Simulation summary

compound	space group	functional	remark	result
Hf5Al2C3	R-3m	SevenNet-l3i5 (machine-learned potential)	-	elastic stiffness c44 73.30 GPa
gamma-Ge3N4	Fd-3m	GGA-PBEsol	doubtful	elastic stiffness c12 162.4 GPa